We ran HSE06 hybrid DFT on AlIn3O6 (R-3) and found that its calculated smallest direct gap is 3.49 eV.

We ran r²SCAN+U on Ca2Fe3SbP6O24 (R3) (remark: without scattering by spins) and found that its lattice thermal conductivity along the a axis at 300 K from the Boltzmann transport equation with r2SCAN+U is 1.47 W m-1 K-1, its lattice contribution to the thermal conductivity along b at 300 K (Peierls–Boltzmann equation, r2SCAN with a Hubbard U correction) is 1.47 W m-1 K-1, its κph ∥ c (300 K, BTE, r2SCAN with Hubbard U) is 1.17 W m-1 K-1, its r2SCAN+U Boltzmann-transport lattice thermal conductivity κl along the highest-κ direction at 300 K is 1.47 W m-1 K-1 and its average κL at 300 K without isotope scattering (r2SCAN+U, phonon BTE) is 1.37 W m-1 K-1.